First-principles data

| formula | space group | method | result |
|---|---|---|---|
| tetragonal PdCu3Al4 | No. 123 | r²SCAN | unscreened free-electron (Drude) plasma energy 5.77 eV; minimum Drude plasma frequency over polarization directions 4.08 eV; ħω of the lowest plasmon 16.66 eV; quasi-static Q_LSPR (−ε1/ε2) at 633 nm 0.40; opaque-surface solar absorptance α_sol 30 %; fraction of daylight transmitted by a 10-nm-thick film 15 % |
| orthorhombic Ba3Pd2As3 | No. 63 | r2SCAN+rVV10 | unscreened free-electron (Drude) plasma energy 1.95 eV; minimum Drude plasma frequency over polarization directions 0.48 eV; ħω of the lowest plasmon 10.97 eV; opaque-surface solar absorptance α_sol 63 %; fraction of daylight transmitted by a 10-nm-thick film 40 %; width of the hyperbolic region 0.52 eV |
| MgCu2Zn3 | Cmcm | r²SCAN | unscreened free-electron (Drude) plasma energy 6.91 eV; minimum Drude plasma frequency over polarization directions 5.88 eV; ħω of the lowest plasmon 11.73 eV; quasi-static Q_LSPR (−ε1/ε2) at 633 nm 0.94; opaque-surface solar absorptance α_sol 20 %; fraction of daylight transmitted by a 10-nm-thick film 20 % |
| monoclinic In2Ga3Bi2 | No. 12 | r2SCAN+rVV10 | unscreened free-electron (Drude) plasma energy 6.84 eV; minimum Drude plasma frequency over polarization directions 5.72 eV; ħω of the lowest plasmon 13.01 eV; quasi-static Q_LSPR (−ε1/ε2) at 633 nm 1.1; opaque-surface solar absorptance α_sol 19 %; fraction of daylight transmitted by a 10-nm-thick film 14 % |
| monoclinic Ti5S2 | No. 15 | r²SCAN | unscreened free-electron (Drude) plasma energy 2.07 eV; minimum Drude plasma frequency over polarization directions 1.58 eV; ħω of the lowest plasmon 20.74 eV; opaque-surface solar absorptance α_sol 42 %; fraction of daylight transmitted by a 10-nm-thick film 21 %; width of the hyperbolic region 0.00 eV |
| Rh2SiSb | Pmc21 | r²SCAN | unscreened free-electron (Drude) plasma energy 3.68 eV; minimum Drude plasma frequency over polarization directions 2.67 eV; ħω of the lowest plasmon 19.65 eV; opaque-surface solar absorptance α_sol 52 %; fraction of daylight transmitted by a 10-nm-thick film 20 %; width of the hyperbolic region 0.18 eV |
| tetragonal Ni2RhAu | No. 123 | r²SCAN | unscreened free-electron (Drude) plasma energy 5.98 eV; minimum Drude plasma frequency over polarization directions 5.62 eV; quasi-static Q_LSPR (−ε1/ε2) at 633 nm 0.74; opaque-surface solar absorptance α_sol 27 %; fraction of daylight transmitted by a 10-nm-thick film 21 %; width of the hyperbolic region 0.00 eV |
| Sr2GaSi2 | C2/m | r²SCAN | unscreened free-electron (Drude) plasma energy 2.36 eV; minimum Drude plasma frequency over polarization directions 1.57 eV; ħω of the lowest plasmon 12.58 eV; opaque-surface solar absorptance α_sol 56 %; fraction of daylight transmitted by a 10-nm-thick film 34 %; width of the hyperbolic region 0.00 eV |
| orthorhombic Zr4Ru3Ir | No. 47 | r²SCAN | unscreened free-electron (Drude) plasma energy 4.62 eV; minimum Drude plasma frequency over polarization directions 4.25 eV; ħω of the lowest plasmon 11.67 eV; opaque-surface solar absorptance α_sol 44 %; fraction of daylight transmitted by a 10-nm-thick film 26 %; width of the hyperbolic region 0.00 eV |
| SrMgIrO6 | P312 | r²SCAN | unscreened free-electron (Drude) plasma energy 0.67 eV; minimum Drude plasma frequency over polarization directions 0.57 eV; ħω of the lowest plasmon 0.81 eV; width of the transparent window on the high-energy side of the plasmon 0.34 eV; opaque-surface solar absorptance α_sol 64 %; fraction of daylight transmitted by a 10-nm-thick film 35 % |
| tetragonal Ta5Nb4Au | No. 123 | r²SCAN | unscreened free-electron (Drude) plasma energy 5.64 eV; minimum Drude plasma frequency over polarization directions 4.27 eV; ħω of the lowest plasmon 13.60 eV; quasi-static Q_LSPR (−ε1/ε2) at 633 nm 0.41; opaque-surface solar absorptance α_sol 33 %; fraction of daylight transmitted by a 10-nm-thick film 28 % |
| Y3RuZn2 | P4/mmm | r²SCAN | unscreened free-electron (Drude) plasma energy 4.67 eV; minimum Drude plasma frequency over polarization directions 4.33 eV; ħω of the lowest plasmon 12.95 eV; opaque-surface solar absorptance α_sol 46 %; fraction of daylight transmitted by a 10-nm-thick film 26 %; width of the hyperbolic region 0.00 eV |
| tetragonal Na2MgPdH6 | No. 123 | r²SCAN | unscreened free-electron (Drude) plasma energy 4.23 eV; minimum Drude plasma frequency over polarization directions 0.73 eV; ħω of the lowest plasmon 2.81 eV; width of the transparent window on the high-energy side of the plasmon 0.10 eV; quasi-static Q_LSPR (−ε1/ε2) at 633 nm 1.8; opaque-surface solar absorptance α_sol 45 % |
| cubic YMgIr4 | No. 216 | r²SCAN | unscreened free-electron (Drude) plasma energy 3.50 eV; ħω of the lowest plasmon 9.85 eV; quasi-static Q_LSPR (−ε1/ε2) at 633 nm 0.28; opaque-surface solar absorptance α_sol 32 %; fraction of daylight transmitted by a 10-nm-thick film 10 %; average imaginary part of the interband relative permittivity (800–2500 nm) 61 |
| hexagonal YAuIn | No. 194 | r²SCAN | unscreened free-electron (Drude) plasma energy 5.70 eV; minimum Drude plasma frequency over polarization directions 5.05 eV; ħω of the lowest plasmon 12.45 eV; quasi-static Q_LSPR (−ε1/ε2) at 633 nm 0.31; opaque-surface solar absorptance α_sol 36 %; fraction of daylight transmitted by a 10-nm-thick film 25 % |
| monoclinic PrRuSi2 | No. 11 | r²SCAN | unscreened free-electron (Drude) plasma energy 3.65 eV; minimum Drude plasma frequency over polarization directions 2.93 eV; ħω of the lowest plasmon 16.55 eV; opaque-surface solar absorptance α_sol 52 %; fraction of daylight transmitted by a 10-nm-thick film 29 %; width of the hyperbolic region 0.00 eV |